Crystal	Symmetry	System	Theory	Remark	Result
IrAl5Cu	P-6m2	-	GGA-PBE	-	density of states within about 0.4 eV of the Fermi energy 0.404 states/eV per atom
ordered Hg0.5Zn0.5S	P3m1	uniaxially strained by -1% along [11-20]	Stillinger-Weber (force field)	-	elastic strain energy 0.597 meV/atom; σ (uniaxial, tension positive) -0.841 GPa
Al3Ni2	P4/mmm	-	GGA-PBE	doubtful	density of states within about 0.2 eV of the Fermi energy 0.427 states/eV per atom
GeSi5N8	I-4	+1.6% biaxial strain in the (001) plane	SCAN	-	calculated bandgap energy 4.06 eV
Na2Nb4O11	C2/m	-	GGA-PBEsol	-	elastic Debye temperature θD 329.4 K
LaTiPt2	Fm-3m	-	GGA-PBEsol	not the ground state	magnetic moment per atom 0.27 Bohr magnetons per atom
TiVGeSi3	C2	-	LDA	-	density of states within about 0.2 eV of the Fermi energy 0.354 states/eV per atom
RbOH	P2_1/m	-0.75% (010) biaxial strain	GGA-PBEsol	-	V/N 16.3 Å³ per atom